First-principles data

At the r²SCAN level, Co3PtCu2 (P-3m1) shows a G of 80 GPa and a Young's modulus of 213 GPa.

At the r²SCAN level, ScZrBe2Si2 (P-3m1, no. 164) shows a volumetric mass density of 3.95 g cm⁻³, an energy relative to the most stable decomposition products of 6 meV atom⁻¹, a cohesive energy of 5.14 eV atom⁻¹ and an electronic DOS g(EF) of 0.30 per eV per atom.

At the r²SCAN level, Cu28SiO4 (P-43m, no. 215) shows a heat of formation of -0.25 eV atom⁻¹.

At the r²SCAN level, Gd2GaHf3N3 (C2/m, no. 12) shows a volumetric mass density of 11.09 g cm⁻³, a cohesive energy of 6.38 eV atom⁻¹ and an electronic DOS g(EF) of 0.257 per eV per atom.

According to r²SCAN+rVV10, Zn2Be3O5 (Cmc21, no. 36) has a cell volume per atom of 8.5 Å³/atom.

At the r²SCAN level, Pr2Si2S7 (P-1, no. 2) shows a heat of formation of -1.50 eV atom⁻¹.

At the LDA level, CoTe (P4/nmm, no. 129) shows a G of 28 GPa and a Young's modulus of 73 GPa.

According to r²SCAN+rVV10, CsSc4Zr3N8 (P-6m2, no. 187) has a heat of formation of -1.93 eV atom⁻¹.

According to r²SCAN+D4, the (110) surface of C16H17O2N (P21, no. 4) has an E_surf of 0.11 J/m2.

According to r²SCAN+rVV10, the (011) surface of Hf2Pt2SnGe (Pmn21, no. 31) has an E_surf of 1.77 J/m2.

According to r²SCAN+rVV10, Al12O17 (Cmcm) has a G of 75 GPa and a Young's modulus of 194 GPa.

At the r²SCAN level, HoCu4Ag (F-43m, no. 216) shows a volumetric mass density of 9.98 g cm⁻³, an energy relative to the most stable decomposition products of -47 meV atom⁻¹ and an electronic DOS g(EF) of 0.56 per eV per atom.

According to r²SCAN, NdCoSiF (P4/nmm, no. 129) has a heat of formation of -1.89 eV atom⁻¹.

According to HSE06+D3, WBS3 (R3m, no. 160) has a calculated energy gap of 1.62 eV.

At the r²SCAN+rVV10 level, the (001) surface of Cs2K5SbTe2 (I4/mmm, no. 139) shows a semilocal ionisation potential IP = E_vac − EV of 2.13 eV and an EA (semi-local DFT) of 0.66 eV.

According to r²SCAN, K4Cu2Te2S (Pbcn, no. 60) has a net magnetic moment μ of 0.00 μB per atom.

At the r²SCAN level, the (100) surface of YZr2N (Cmmm) shows an E_surf of 1.45 J/m2.

At the r²SCAN level, the (0001) surface of Hf6Ta3Sn4C6 (P-3m1, no. 164) shows an E_surf of 0.49 J/m2.

At the HSE level, RbCu10MnSb4S12Cl (Fmm2, no. 42) shows a calculated energy gap of 1.87 eV.

According to r²SCAN, the (20-1) surface of Co2GeSi (P21, no. 4) (without spin polarization) has a work function of 4.81 eV.

At the r²SCAN level, Ag3Zn (P-6m2, no. 187) shows a cell volume per atom of 16.6 Å³/atom.

According to r²SCAN, YVRu2 (Fm-3m) has a cell volume per atom of 16.1 Å³/atom.

At the r²SCAN level, BaTi2As2O (P4/mmm, no. 123) shows a heat of formation of -1.81 eV atom⁻¹.

At the r²SCAN+D4 level, Sc2CI2 (P-3m1, no. 164) shows a heat of formation of -1.10 eV atom⁻¹.

At the r²SCAN level, the (331) surface of TiCr2 (Fd-3m) (no spin) shows a work function of 3.79 eV.

At the r²SCAN level, ZnV7O17 (P-1, no. 2) shows a heat of formation of -2.47 eV atom⁻¹.

According to GGA-PBEsol, Ag9Au17Bi (Imm2, no. 44) has a G of 32 GPa and a Young's modulus of 91 GPa.

According to r²SCAN, the (100) surface of ZnCN2 (I-4m2, no. 119) has an E_surf of 0.54 J/m2.

At the HSE level, Ag2SiF6 (C2/m, no. 12) shows a calculated direct gap Eg^dir of 4.76 eV and a calculated energy gap including spin-orbit interaction of 4.44 eV.

At the r²SCAN level, Rb9ScRh8Sn12O42 (P-1, no. 2) shows a G of 30 GPa and a Young's modulus of 78 GPa.

According to HSE, ZnAu2O4 (Fddd, no. 70) has a calculated direct gap Eg^dir of 2.62 eV and a calculated energy gap including spin-orbit interaction of 2.57 eV.

At the r²SCAN level, BaTi30Mo6N39 (P-31m, no. 162) shows a net magnetic moment μ of 0.00 μB per atom.